Simulation summary

IrO5RbSr2 (space group Immm) by r2SCAN shifted to the HSE06 gap -> refractive index n (λ = 589 nm) 1.78
Fe2H9K3 (space group P63/mmc) by r2SCAN shifted to the HSE06 gap -> index of refraction at 589 nm for light polarized perpendicular to the c-axis 1.67, c-axis refractive index at 589 nm 2.24
silver dichloride (space group C2/m) by r2SCAN+rVV10 shifted to the HSE06 gap -> refractive index n (λ = 589 nm) 0.78
KMnO8P2 (space group P-1) by r2SCAN+U shifted to the HSE06 gap -> refractive index n (λ = 589 nm) 1.46
Cl8H2MnRb (space group P-1) by r2SCAN+U+rVV10 shifted to the HSE06 gap -> refractive index at 589 nm in a direction 15° from the a axis 1.85, RI at 589 nm (17° from the c axis) 2.23, n (λ = 589 nm, E at 34° to b) 2.46
CoGaO4Rh (space group P4122) by r2SCAN+U shifted to the HSE06 gap -> index of refraction at 589 nm for light polarized perpendicular to the c-axis 2.36, c-axis refractive index at 589 nm 2.37
FeK2Se2 (space group Ibam) by r2SCAN+rVV10 shifted to the HSE06 gap -> refractive index n (λ = 589 nm) 1.89
Cu2ICl3 (space group Pm) by r2SCAN+rVV10 shifted to the HSE06 gap -> refractive index n (λ = 589 nm) 3.62